According to GGA-PBEsol, a coherent, periodic multilayer of rock-salt-type SrO and BaO with layers parallel to (001) (1 and 1 cation planes in turn, stress-free, space group P4mm, pseudocubic axes a ≤ b, single domain at 0 K and fixed strain) (remark: not checked against measurements; functionals disagree over twofold along one direction; functionals disagree on whether it's polar; the cell is polar, so this may be a frozen ferroelectric's response) has an avg. static dielectric constant κ of 40.3, a static εr normal to the layers of 24.2, a static dielectric constant along a of 48.4, a static κ along the b axis of 48.4 and a static relative permittivity along the c axis of 24.2.
According to LDA, the tetragonal polymorph of Hf0.5Zr0.5O2 (P42/nmc) with cerium replacing 25% of the host cations (zero stress, one Hf12Zr12Ce8O64 special quasirandom structure (SQS)) (remark: the same calculation in r2SCAN+rVV10 missed its lab check) has a mean static dielectric constant at fixed strain of 41.1, a lowest principal static κ at fixed strain of 25.7, an ε2^S (static, ε1^S ≤ ε2^S ≤ ε3^S, principal values) of 44.1 and a highest principal static k value at fixed strain of 53.4.